Calculated properties

## rhombohedral VFe₄AlSi₂ [R3m], R3m configuration, 25% heteroatomic pairs
r2SCAN meta-GGA results
crystallographic density Dx: 6.920 g cm⁻³
mean distance to the closest neighbouring atom: 2.356 Å
a-axis length: 3.925 Å
cell length c: 38.58 Å

## triclinic Zr₂VCo₂Cu [P-1]
r2SCAN meta-GGA results
crystallographic density Dx: 7.926 g cm⁻³
mean distance to the closest neighbouring atom: 2.550 Å

## tetragonal Ni₄Ag [I4/m]
r2SCAN meta-GGA results
crystallographic density Dx: 9.571 g cm⁻³
mean distance to the closest neighbouring atom: 2.458 Å
a-axis length: 5.756 Å
cell length c: 3.589 Å
Ni-site bond length averaged over the 12 nearest neighbours: 2.557 Å

## trigonal BiOF [P3m1]
r²SCAN+D3(BJ) results
crystallographic density Dx: 8.207 g cm⁻³
mean distance to the closest neighbouring atom: 2.344 Å
a-axis length: 3.686 Å
O-site bond length averaged over the 3 nearest neighbours: 2.279 Å
experiment: BiOF (E0_1 type, P4/nmm): density = 9.1 g/cm³

## triclinic CrAg₄ [P-1]
DFT (PBEsol) results
crystallographic density Dx: 9.800 g cm⁻³
mean distance to the closest neighbouring atom: 2.827 Å
a-axis length: 4.005 Å
unit-cell parameter b: 4.937 Å
cell length c: 4.942 Å
Ag-site bond length averaged over the 12 nearest neighbours: 2.852 Å

## HSbTe2 [C2/m]
r²SCAN+D3(BJ) results
crystallographic density Dx: 5.501 g cm⁻³
mean distance to the closest neighbouring atom: 2.224 Å
a-axis length: 16.14 Å
unit-cell parameter b: 4.336 Å
cell length c: 6.610 Å
β (conventional cell): 99.38 degrees

## CaAl2SnO6 [P-3m1]
HSE06+D3 results
crystallographic density Dx: 4.593 g cm⁻³
mean distance to the closest neighbouring atom: 1.904 Å
a-axis length: 3.351 Å
cell length c: 11.48 Å
Ca-site bond length averaged over the 6 nearest neighbours: 2.313 Å

## rhombohedral Y₆WSe₁₂ [R-3]
r2SCAN meta-GGA results
crystallographic density Dx: 5.462 g cm⁻³
mean distance to the closest neighbouring atom: 2.680 Å
a-axis length: 12.25 Å
cell length c: 11.68 Å
mean distance between the Se site and its first-shell neighbors: 2.788 Å

## tetragonal Cd₂GeSiN₄ [I-42m]
r2SCAN meta-GGA results
crystallographic density Dx: 6.368 g cm⁻³
mean distance to the closest neighbouring atom: 1.902 Å
a-axis length: 4.386 Å
cell length c: 10.34 Å
Cd-site bond length averaged over the 4 nearest neighbours: 2.239 Å

## orthorhombic TaCo₂Pd [Pmmn]
r2SCAN meta-GGA results
crystallographic density Dx: 12.66 g cm⁻³
mean distance to the closest neighbouring atom: 2.590 Å
a-axis length: 4.329 Å
unit-cell parameter b: 5.344 Å
cell length c: 4.595 Å
Co-site bond length averaged over the 12 nearest neighbours: 2.652 Å

## cubic Mo₃Rh [Pm-3n]
DFT (PBEsol) results
crystallographic density Dx: 10.84 g cm⁻³
mean distance to the closest neighbouring atom: 2.537 Å
a-axis length: 4.929 Å
Mo-site bond length averaged over the 14 nearest neighbours: 2.864 Å

## Ag5Al4 [I4/mmm]
r2SCAN meta-GGA results
crystallographic density Dx: 7.288 g cm⁻³
mean distance to the closest neighbouring atom: 2.792 Å
a-axis length: 8.719 Å
cell length c: 3.880 Å
minimum distance from Ag to any other atom: 2.789 Å

## trigonal TiSnS₂Se₂ [P-3m1]
rev-vdW-DF2 results
crystallographic density Dx: 4.797 g cm⁻³
mean distance to the closest neighbouring atom: 2.576 Å
a-axis length: 3.613 Å
cell length c: 11.90 Å
Ti-site bond length averaged over the 6 nearest neighbours: 2.576 Å

## FeAu5Ag2 [I4/mmm]
DFT (PBEsol) results
crystallographic density Dx: 15.98 g cm⁻³
mean distance to the closest neighbouring atom: 2.818 Å
a-axis length: 4.019 Å
cell length c: 16.17 Å
Fe-site bond length averaged over the 12 nearest neighbours: 2.821 Å

## monoclinic Ir₇Ga₃ [C2/m]
DFT (PBEsol) results
crystallographic density Dx: 18.19 g cm⁻³
mean distance to the closest neighbouring atom: 2.545 Å
a-axis length: 12.08 Å
unit-cell parameter b: 4.490 Å
cell length c: 5.330 Å
β (conventional cell): 100.9 degrees

## monoclinic C₁₈H₁₀I₂N₂O₄ [P2₁/c]
rVV10 results
crystallographic density Dx: 2.347 g cm⁻³
mean distance to the closest neighbouring atom: 1.230 Å
a-axis length: 10.89 Å
unit-cell parameter b: 4.736 Å
cell length c: 16.64 Å
β (conventional cell): 109.3 degrees

## Ce4IrSeS2 [P2/m]
DFT (PBEsol) results
crystallographic density Dx: 8.035 g cm⁻³
mean distance to the closest neighbouring atom: 2.821 Å
a-axis length: 7.003 Å
unit-cell parameter b: 3.956 Å
cell length c: 7.061 Å
β (conventional cell): 108.9 degrees

## rhombohedral SbFeO₃ [R3c]
DFT (PBEsol) results
remark: not the ground state
crystallographic density Dx: 5.989 g cm⁻³
mean distance to the closest neighbouring atom: 1.958 Å
a-axis length: 5.569 Å
cell length c: 13.98 Å
Sb-site bond length averaged over the 6 nearest neighbours: 2.340 Å

## PbS [I4/mmm]
r²SCAN+rVV10 results
crystallographic density Dx: 7.564 g cm⁻³
mean distance to the closest neighbouring atom: 2.971 Å
a-axis length: 4.205 Å
cell length c: 5.942 Å
Pb-site bond length averaged over the 3 nearest neighbours: 2.972 Å
experiment: PbS (phase not stated): density = 7500 kg/m³ (cubic)

## MgCdIn4Se8 [R3m]
DFT (PBEsol) results
crystallographic density Dx: 5.595 g cm⁻³
mean distance to the closest neighbouring atom: 2.636 Å
a-axis length: 8.031 Å
cell length c: 19.57 Å
Cd-site bond length averaged over the 6 nearest neighbours: 2.755 Å

## tetragonal Ti₈PdAuZn₂ [I4/mmm]
r2SCAN meta-GGA results
crystallographic density Dx: 6.954 g cm⁻³
mean distance to the closest neighbouring atom: 2.772 Å
a-axis length: 4.252 Å
cell length c: 21.59 Å
Au-site bond length averaged over the 12 nearest neighbours: 2.876 Å

## rhombohedral ordered ScSb₀.₅As₀.₅ [R-3m]
r2SCAN meta-GGA results
crystallographic density Dx: 5.183 g cm⁻³
mean distance to the closest neighbouring atom: 2.804 Å
a-axis length: 3.998 Å
cell length c: 19.90 Å
Sb-site bond length averaged over the 6 nearest neighbours: 2.924 Å

## trigonal Mo₂Ta₂S₃Te₅ [P3m1]
r²SCAN+rVV10 results
crystallographic density Dx: 7.647 g cm⁻³
mean distance to the closest neighbouring atom: 2.608 Å
a-axis length: 3.466 Å
cell length c: 26.89 Å

## Sr2Au2AsSb [P-6m2]
DFT (PBEsol) results
crystallographic density Dx: 8.248 g cm⁻³
mean distance to the closest neighbouring atom: 2.875 Å
a-axis length: 4.577 Å
cell length c: 8.499 Å
Sr-site bond length averaged over the 14 nearest neighbours: 3.514 Å

## MoCu3S4 [P-42m]
r2SCAN meta-GGA results
crystallographic density Dx: 4.550 g cm⁻³
mean distance to the closest neighbouring atom: 2.296 Å

## Ag3Ga2BiSe6 [C2/m]
r2SCAN meta-GGA results
crystallographic density Dx: 7.270 g cm⁻³
mean distance to the closest neighbouring atom: 2.695 Å
a-axis length: 6.772 Å
unit-cell parameter b: 11.73 Å
cell length c: 6.970 Å
β (conventional cell): 109.0 degrees

## tetragonal ordered Ta₀.₅Nb₀.₅W₃ [P4/mmm]
r2SCAN meta-GGA results
crystallographic density Dx: 17.53 g cm⁻³
mean distance to the closest neighbouring atom: 2.766 Å
a-axis length: 4.522 Å
cell length c: 6.379 Å
Nb-site bond length averaged over the 8 nearest neighbours: 2.766 Å

## tetragonal ZnSe [P4₂/mnm]
r2SCAN meta-GGA results
crystallographic density Dx: 5.012 g cm⁻³
mean distance to the closest neighbouring atom: 2.429 Å
a-axis length: 6.886 Å
cell length c: 4.034 Å
Zn-site bond length averaged over the 4 nearest neighbours: 2.458 Å
experiment: ZnSe (F-43m): density = 5.26 g/cm³ (300 K)

## orthorhombic ScTaPd₆ [Amm2]
r2SCAN meta-GGA results
crystallographic density Dx: 11.61 g cm⁻³
mean distance to the closest neighbouring atom: 2.750 Å
a-axis length: 7.907 Å
unit-cell parameter b: 5.587 Å
cell length c: 16.79 Å

## orthorhombic PdNi₂CoIn₂ [Cmmm]
r2SCAN meta-GGA results
crystallographic density Dx: 8.312 g cm⁻³
mean distance to the closest neighbouring atom: 2.596 Å
a-axis length: 5.176 Å
unit-cell parameter b: 8.859 Å
cell length c: 4.465 Å
Co-site bond length averaged over the 6 nearest neighbours: 2.573 Å

## orthorhombic Au₂SiSe₃ [Cmc2₁]
r2SCAN meta-GGA results
crystallographic density Dx: 6.799 g cm⁻³
mean distance to the closest neighbouring atom: 2.341 Å
a-axis length: 12.73 Å
unit-cell parameter b: 8.246 Å
cell length c: 6.130 Å
Au-site bond length averaged over the 4 nearest neighbours: 2.759 Å

## cubic Pb₂FeAsO₆ [Fm-3m]
r2SCAN meta-GGA results
remark: not the ground state
crystallographic density Dx: 9.081 g cm⁻³
mean distance to the closest neighbouring atom: 2.051 Å
a-axis length: 7.769 Å
As-site bond length averaged over the 6 nearest neighbours: 1.854 Å